At the RPBE level, gray tin (elemental tin) shows a N(E) within ~0.2 eV of EF of 0.086 states/eV per atom.

At the GGA-PBEsol level, Sr2ZrRuO6 in I4/m (+2% biaxial strain in the (001) plane) shows a N(E) within ~0.2 eV of EF of 0.263 states/eV per atom, a spin polarisation near the Fermi level of -92.90 %, a max. atomic spin moment ms of 1.054 Bohr magnetons, an elastic strain energy of 10.01 meV per atom and an average in-plane stress (tensile positive) of 6.288 GPa.

According to r²SCAN, silver(I) orthoborate in R32, rhombohedral (-2.4% uniaxial strain along [0001]) (remark: doubtful: the average over energy may be far from the value at the Fermi level itself, and can even change the other way) has a N(E) within ~0.2 eV of EF of 0.195 states/eV per atom.

According to r²SCAN, B2 NbRu in Pm-3m, cubic has a N(E) within ~0.2 eV of EF of 1.472 states/eV per atom and a ⟨vF⟩ of 3.620 10⁵ m/s.

At the GGA-PBEsol level, V9Zr in P-6m2 shows a N(E) within ~0.2 eV of EF of 1.769 states/eV per atom.

At the rev-vdW-DF2 level, InB3N2P2 in P3m1, trigonal shows a N(E) within ~0.2 eV of EF of 0.224 states/eV per atom.

According to AM05, Ag6ZnSn in Pmm2 (+1.2% biaxial strain in the (100) plane) has a N(E) within ~0.2 eV of EF of 0.320 states/eV per atom.

According to AM05, TiTaVSi6 in P2, monoclinic (-2% biaxial strain in the (001) plane) has a N(E) within ~0.2 eV of EF of 0.273 states/eV per atom, an elastic strain energy of 16.84 meV per atom and an average in-plane stress (tensile positive) of -10.28 GPa.

At the r²SCAN level, CoFe in Cmmm, orthorhombic shows a N(E) within ~0.2 eV of EF of 0.500 states/eV per atom, a ⟨vF⟩ of 5.589 10⁵ m/s, a spin polarisation near the Fermi level of -49.49 % and a max. atomic spin moment ms of 2.837 Bohr magnetons. Measurements on CoFe (Pm-3m) find an ordered moment of 2.9 μB (for Fe, ordered alloy, neutron diffraction and magnetometer).

According to GGA-PBEsol, FePdB2 in Amm2, orthorhombic has a N(E) within ~0.2 eV of EF of 0.410 states/eV per atom, a ⟨vF⟩ of 3.536 10⁵ m/s, a spin polarisation near the Fermi level of -16.59 % and a max. atomic spin moment ms of 1.510 Bohr magnetons.

According to GGA-PBE, NaTi2CSb in P4/mmm, tetragonal has a N(E) within ~0.2 eV of EF of 0.816 states/eV per atom.

According to LDA, BaSrRu2O6 in Imm2, orthorhombic (-1% biaxial strain in the (001) plane) (remark: doubtful) has a N(E) within ~0.2 eV of EF of 0.818 states/eV per atom.

At the GGA-PBEsol level, NiHg4 in Im-3m, cubic (at 3 GPa) shows a N(E) within ~0.2 eV of EF of 0.267 states/eV per atom.

At the WC level, NaCl-type lanthanum monoarsenide (remark: doubtful) shows a N(E) within ~0.2 eV of EF of 0.109 states/eV per atom.

At the GGA-PBEsol level, HfVRe in Imma, orthorhombic shows a N(E) within ~0.2 eV of EF of 0.507 states/eV per atom.

According to GGA-PBE, Ti2MoRu3Si3 in Amm2, orthorhombic has a N(E) within ~0.2 eV of EF of 0.748 states/eV per atom.

At the GGA-PBE level, Mn6RuPdN2 in P4/mmm, tetragonal (remark: doubtful) shows a N(E) within ~0.2 eV of EF of 0.715 states/eV per atom, a spin polarisation near the Fermi level of 11.89 % and a max. atomic spin moment ms of 3.304 Bohr magnetons.

At the LDA level, MnFe2Ni5 in C222 (+1% biaxial strain in the (001) plane) shows a N(E) within ~0.2 eV of EF of 1.069 states/eV per atom, a spin polarisation near the Fermi level of -27.07 % and a max. atomic spin moment ms of 2.678 Bohr magnetons.

According to GGA-PBE, RuNiAl2 in Fm-3m has a N(E) within ~0.2 eV of EF of 0.410 states/eV per atom, a ⟨vF⟩ of 4.419 10⁵ m/s, a direction-averaged Drude plasma frequency of 4.836 eV and a product of resistivity and electron mean free path, averaged over directions of 12.95 10⁻¹⁶ Ω m².

According to PBE+D3(BJ), NbWSSe3 in P3m1, trigonal (+2% biaxial strain in the (0001) plane) has a N(E) within ~0.2 eV of EF of 0.502 states/eV per atom, an elastic strain energy of 10.24 meV per atom and an average in-plane stress (tensile positive) of 4.184 GPa.

According to LDA, Mg2CuGeO4 in Cm, monoclinic has a N(E) within ~0.2 eV of EF of 0.338 states/eV per atom.

At the r²SCAN level, NaCl-type gallium(II) telluride shows a N(E) within ~0.2 eV of EF of 0.387 states/eV per atom.

According to revPBE+SOC, PtMoSi in P-62m, hexagonal (at 3 GPa) has a N(E) within ~0.2 eV of EF of 0.585 states/eV per atom.

At the GGA-PBEsol level, ordered PtGe0.5Si0.5 in Pmc21, orthorhombic (+2.4% uniaxial strain along [001]) shows a N(E) within ~0.2 eV of EF of 0.238 states/eV per atom, an elastic strain energy of 4.215 meV per atom and an axial stress under uniaxial loading (tensile positive) of 3.492 GPa.